First-principles data

## Mn₂N in No. 162, spins up-up-down
DFT (r2SCAN) results
density of states within about 0.2 eV of the Fermi energy: 0.531 states/eV per atom
DOS spin polarization near E_F: 6.78 %
maximum site-projected spin moment: 2.971 Bohr magnetons
experiment: Mn2N (orthorhombic, Pbcn): ordered moment = 1.6 μB (for Mn, 120 K)

## C4H4N6O5 in P21/c
r²SCAN+D3(BJ) results
formation enthalpy: -0.18 eV/atom

## FeInO₄ in No. 109
HSE12s results
total magnetic moment per atom: 0.00 μB/atom

## Cs₂GeMgS₄ in No. 121
DFT (r2SCAN) results
remark: doubtful
effective mass of electrons: 0.47 m₀